DFT results

PW91 gives TaWO4 (space group Cmmm, No. 65) (remark: doubtful: it includes the strain energy of another functional's geometry) a formation energy of -2.28 eV per atom.

PET-MAD-S 1.6+D3(BJ) (machine-learned potential) predicts that ordered Na0.75Li0.25H (space group Pm-3m, No. 221) has a formation energy of -0.30 eV per atom.

WC gives Na2TaNbO6 (space group R3, No. 146) a formation energy of -2.64 eV per atom.

PBEsol predicts that Mg3ZnSi4N8 (space group P1, No. 1) has a formation energy of -1.18 eV per atom.

r²SCAN+D3(BJ) predicts that MgZnCl4 (space group C2/m) (remark: doubtful: it includes the strain energy of another functional's geometry) has a formation energy of -1.80 eV per atom.

r2SCAN gives ordered Ta0.5Nb0.5C (space group C2/m, No. 12) a formation energy of -0.72 eV per atom.

LDA gives arsenic trisulfide (As2S3) (space group Pnma, No. 62) (remark: doubtful: it includes the strain energy of another functional's geometry) a formation energy of -0.23 eV per atom. In the lab, As2S3 (orpiment, P21/c) shows a formation enthalpy of -22.156 kcal/mol (298 K).

MACE-MPA-0 (machine-learned potential) gives a sheet of As4SeS5 a formation energy of -0.13 eV per atom.

SevenNet-0 (machine-learned potential) gives Cd3F2Br4 (space group I4/mmm, No. 139) a formation energy of -1.26 eV per atom.

PBEsol predicts that ordered PdTe0.25Se1.75 (space group R3, No. 146) has a formation energy of -0.30 eV per atom.

PBEsol predicts that SrScSi4 (space group I-4m2) has a formation energy of -0.38 eV per atom.

PBEsol predicts that RhCo (space group P-6m2, No. 187) has a formation energy of 0.07 eV per atom.